First-principles data

Crystal; Space group; Functional; Computed band gap [eV]
BaZnAsF; P4/nmm, tetragonal; DD-r2SCANH with spin-orbit coupling; 1.2